DFT results

LDA gives Ta₅Ge in No. 65 (remark: doubtful: it includes the strain energy of another functional's geometry) a formation energy from the elements of -0.08 eV atom⁻¹.
r2SCAN predicts that Rb₂VF₂Cl₄ in No. 12 has a formation energy from the elements of -2.35 eV atom⁻¹.
PBEsol predicts that the Sc₅Bi (100) surface in No. 65 (4.5 Å film) has a density of states within about 0.2 eV of the Fermi energy of 2.142 states/eV per atom.
PBEsol+DMFT predicts that a neutral Mg-on-Fe antisite in Mg2Fe3P in R-3m (24-atom cell) (remark: not the ground state) has a highest long-lived on-site d-electron moment in the paramagnetic (PM) phase of 1.489 μB and a maximum equal-time d-shell moment of 2.139 μB.
LDA gives the (110) surface of Sc5ZrIn4 in P4/mmm (9.3 Å film) an electron work function of 3.45 eV.
HISS gives the Mn₃Ge (101̄1) surface in No. 194 (15.0 Å film) (remark: doubtful: it includes the strain energy of another functional's geometry) an E_surf of 0.92 J m-2.
SG4 gives the TiNb₂Mo (110) surface in No. 225 (9.1 Å film) a calculated energy band gap of 0.00 eV.
PBEsol+DMFT predicts that the LaNi₂BiSb (100) surface in No. 129 (9.1 Å film) has a highest long-lived on-site d-electron moment in the paramagnetic (PM) phase of 0.151 μB, a maximum equal-time d-shell moment of 0.982 μB and a ratio of the quasiparticle effective mass to the band mass of 1.297.
HSE06 predicts that a (0001) film of Co2Se3 (about 10 Å thick, with Fe for the outermost Co) has a calculated energy band gap of 0.00 eV.
HSE06+D3(BJ) predicts that a two-dimensional structure of germanium phosphide (GeP) in No. 164 (2 layers) has an IP of 5.31 eV.
PBEsol gives the PbFCl-type yttrium fluorosulfide (100) surface (20.5 Å film) a calculated energy band gap of 1.35 eV.
HSE12s predicts that Sn substituting for Ge in ZnCr2GeO6 in R3 (1 in 4) has a calculated width of the largest electronic gap close to EF of 5.207 eV, a calculated gap between the highest occupied and lowest unoccupied levels of 5.207 eV, a net μ_spin per cell of 24 μB and a maximum local spin moment of 2.660 μB.